First-principles data

1. NaBaScSi2O7 [P21/m]: HSE06 lattice constant a 6.847 Å, lattice constant b 5.631 Å, lattice constant c 8.833 Å, β of the conventional cell 109.4 °
2. Pb7S2Se3Te2 [P-1], Bi substituting for Se (site 1 of 2), 1 in 6: LDA substitution energy 1.8 eV
3. TaV2Ge6 [C222]: MACE-MPA-0 (machine-learned potential) shear modulus (Hill average) 109.9 GPa, Young's modulus (Hill average) 271.3 GPa, Poisson's ratio (Hill average) 0.234, longitudinal speed of sound in a polycrystal 6.045 km/s, transverse speed of sound in a polycrystal 3.560 km/s, elastic Debye temperature 473.2 K
4. ordered Cs0.5K0.5NaTe [P-3m1], (10-10) facet, 4.6 Å film: HSE12 electron affinity 1.8 eV